{"formula": "CoVO3", "sg": "#2", "xc": "DFT-r2SCAN", "ΔHf [eV atom⁻¹]": -2.0}
{"formula": "RbTaF6", "sg": "#225", "xc": "DFT-r2SCAN", "ΔHf [eV atom⁻¹]": -3.5}
{"formula": "BaPbHgF6", "sg": "#156", "xc": "DFT-r2SCAN", "ΔHf [eV atom⁻¹]": -2.8}
{"formula": "FeNbV2O8", "sg": "#65", "xc": "r2SCAN+U", "ΔHf [eV atom⁻¹]": -2.4}
{"formula": "Mn4Co3Ir5Ga4", "sg": "P-43m", "xc": "DFT-r2SCAN", "ΔHf [eV atom⁻¹]": -0.4}
{"formula": "Gd3SnC", "sg": "#221", "xc": "DFT-r2SCAN", "ΔHf [eV atom⁻¹]": -0.7}
{"formula": "La4BiO4Br", "sg": "C2/m", "xc": "DFT-r2SCAN", "ΔHf [eV atom⁻¹]": -3.1}
{"formula": "CuInP2S6", "sg": "#159", "xc": "r2SCAN+rVV10", "ΔHf [eV atom⁻¹]": -0.5}
{"formula": "K5SbTe", "sg": "#123", "xc": "DFT-PBE", "ΔHf [eV atom⁻¹]": -0.7}
{"formula": "Hg2Pd3NbSe6", "sg": "#164", "xc": "DFT-r2SCAN", "ΔHf [eV atom⁻¹]": -0.4}
{"formula": "V4C2N", "sg": "#13", "xc": "DFT-r2SCAN", "ΔHf [eV atom⁻¹]": -0.8}
{"formula": "KCaB3O3F6", "sg": "P-6c2", "xc": "r2SCAN0", "ΔHf [eV atom⁻¹]": -3.2}